Simulation summary

Crystal  Symmetry  Method  Effective electron mass in the a direction [mₑ]
NaLi2PbF8  P2/m  r²SCAN  1.4